DFT results

Calculations on CrV₃O₈ (Cm) with r²SCAN+U yield an energy of formation of -2.39 eV/atom.
With r²SCAN+rVV10, we obtain for Nb₂Se (P4/nmm) an energy of formation of -0.63 eV/atom.